Computed values

La3Ir2Al4 in C2/m, no. 12 by r²SCAN -> main component Vzz of the EFG tensor at Ir 11.1 ×10²¹ V/m², Ir quadrupolar asymmetry parameter ηQ 0.72, Ir NQCC (absolute value) 220 MHz, highest ν_NQR(Ir) 119 MHz
Ti2PdPtAl2 in P-6m2, no. 187 by r²SCAN -> main component Vzz of the EFG tensor at Pt 20.6 ×10²¹ V/m², Pt quadrupolar asymmetry parameter ηQ 0.00
CaCoIrB2 in I-4m2 by r²SCAN -> main component Vzz of the EFG tensor at Co 0.15 ×10²¹ V/m²
SrMgPt in P4/nmm by r²SCAN -> main component Vzz of the EFG tensor at Pt -7.57 ×10²¹ V/m², Pt quadrupolar asymmetry parameter ηQ 0.00
LaAu4In in F-43m, no. 216 by r²SCAN -> main component Vzz of the EFG tensor at Au -21.6 ×10²¹ V/m², Au quadrupolar asymmetry parameter ηQ 0.00, Au NQCC (absolute value) 286 MHz, highest ν_NQR(Au) 143 MHz
Mg3IrSn3 in P6_3/mmc, no. 194 by r²SCAN -> main component Vzz of the EFG tensor at Ir -5.51 ×10²¹ V/m², Ir quadrupolar asymmetry parameter ηQ 0.00
La2PtGa8 in P4/mmm, no. 123 by r²SCAN -> main component Vzz of the EFG tensor at Pt -2.80 ×10²¹ V/m², Pt quadrupolar asymmetry parameter ηQ 0.00
HgInIBr4 in C2/m, no. 12 by r2SCAN+rVV10 -> main component Vzz of the EFG tensor at Hg -22.9 ×10²¹ V/m², Hg quadrupolar asymmetry parameter ηQ 0.16, Hg NQCC (absolute value) 214 MHz, highest ν_NQR(Hg) 108 MHz
Ca2ScAu2 in P4/mbm by r²SCAN -> main component Vzz of the EFG tensor at Au -7.39 ×10²¹ V/m², Au quadrupolar asymmetry parameter ηQ 0.24, Au NQCC (absolute value) 97.7 MHz, highest ν_NQR(Au) 49.3 MHz
CaAg2Au in Cmcm, no. 63 by r²SCAN -> main component Vzz of the EFG tensor at Au 16.4 ×10²¹ V/m², Au quadrupolar asymmetry parameter ηQ 0.16, Au NQCC (absolute value) 218 MHz, highest ν_NQR(Au) 109 MHz
CoIr2Pd in R-3m by r²SCAN -> main component Vzz of the EFG tensor at Ir 4.11 ×10²¹ V/m², Ir quadrupolar asymmetry parameter ηQ 0.00
CoAuSe2 in R-3m by r²SCAN -> main component Vzz of the EFG tensor at Au -40.4 ×10²¹ V/m², Au quadrupolar asymmetry parameter ηQ 0.00
K2CuAuI6 in I4/mmm, no. 139 by r2SCAN+rVV10 -> main component Vzz of the EFG tensor at Au 7.91 ×10²¹ V/m², Au quadrupolar asymmetry parameter ηQ 0.00, Au NQCC (absolute value) 105 MHz, highest ν_NQR(Au) 52.3 MHz
YIrPdSi2 in I-4m2, no. 119 by r²SCAN -> main component Vzz of the EFG tensor at Ir -10.1 ×10²¹ V/m², Ir quadrupolar asymmetry parameter ηQ 0.00, Ir NQCC (absolute value) 200 MHz, highest ν_NQR(Ir) 99.9 MHz
Rb2IrF6 in P-3m1, no. 164 by r²SCAN -> main component Vzz of the EFG tensor at Ir 44.0 ×10²¹ V/m², Ir quadrupolar asymmetry parameter ηQ 0.00
WMnIr2 in P4/mmm, no. 123 by r²SCAN -> main component Vzz of the EFG tensor at W -1.97 ×10²¹ V/m²
RuPt4 in I4/m, no. 87 by r²SCAN -> main component Vzz of the EFG tensor at Pt -3.91 ×10²¹ V/m², Pt quadrupolar asymmetry parameter ηQ 0.99
BaPdAu2 in R-3m, no. 166 by r²SCAN -> main component Vzz of the EFG tensor at Au 31.8 ×10²¹ V/m², Au quadrupolar asymmetry parameter ηQ 0.00, Au NQCC (absolute value) 420 MHz, highest ν_NQR(Au) 210 MHz
AgAuBr2 in C2/m, no. 12 by r2SCAN+rVV10 -> main component Vzz of the EFG tensor at Au -34.6 ×10²¹ V/m², Au quadrupolar asymmetry parameter ηQ 0.22, Au NQCC (absolute value) 458 MHz, highest ν_NQR(Au) 231 MHz
Li3IrF7 in Cm, no. 8 by r²SCAN -> main component Vzz of the EFG tensor at Ir -44.3 ×10²¹ V/m², Ir quadrupolar asymmetry parameter ηQ 0.18, Ir NQCC (absolute value) 873 MHz, highest ν_NQR(Ir) 439 MHz
SrCoZnGe2 in I-4m2 by r²SCAN -> main component Vzz of the EFG tensor at Ge 8.19 ×10²¹ V/m², Ge quadrupolar asymmetry parameter ηQ 0.75, Ge NQCC (absolute value) 38.8 MHz, highest ν_NQR(Ge) 6.17 MHz
La3Au2Al4 in C2/m, no. 12 by r²SCAN -> main component Vzz of the EFG tensor at Au -8.31 ×10²¹ V/m², Au quadrupolar asymmetry parameter ηQ 0.98, Au NQCC (absolute value) 110 MHz, highest ν_NQR(Au) 63.1 MHz
La2CoAuN in P4/mmm, no. 123 by r²SCAN -> main component Vzz of the EFG tensor at Au -4.30 ×10²¹ V/m², Au quadrupolar asymmetry parameter ηQ 0.06, Au NQCC (absolute value) 56.8 MHz, highest ν_NQR(Au) 28.4 MHz
LiHgGaF6 in P-31c by r²SCAN -> main component Vzz of the EFG tensor at Hg -3.38 ×10²¹ V/m², Hg quadrupolar asymmetry parameter ηQ 0.00